Simulation summary

| Compound | Space group | System | Functional | Volume [Å³/atom] |
|---|---|---|---|---|
| Mo$_2$SnPb$_3$ | Fmm2 | - | r²SCAN+SOC | 22 |
| Ga2AlN3 | P3m1 | +3% uniaxial strain along [0001] | PET-MAD-S 1.6+D3(BJ) (machine-learned potential) | 11 |
| ordered Cd$_{0.2}$Hg$_{0.4}$Zn$_{0.4}$Se | R3m | - | LDA | 25 |
| ScAg$_2$Ga$_2$ | I4/mmm | - | r2SCAN | 18 |
| Sc$_3$InGa$_2$N$_6$ | P3m1 | - | r²SCAN+SOC | 11 |
| TiSiC2 | P3m1 | at 6 GPa | HSE06 | 11 |
| SnPtSSe3 | P3m1 | - | optB88-vdW | 23 |
| InAl$_2$NAs$_2$ | P3m1 | (0001) biaxial strain, ε = -1.5% | PET-OMat-S (machine-learned potential) | 20 |